DFT results

| Crystal | Case | Functional | Remark | Mixing energy relative to isostructural Bi3SbSe3Te3 and As3SbSe3Te3 sheets [meV atom⁻¹] |
|---|---|---|---|---|
| BiAs2SbSe3Te3 | two-dimensional (2D) nanosheet | revPBE | doubtful: it includes the strain energy of another functional's geometry | 7.080 |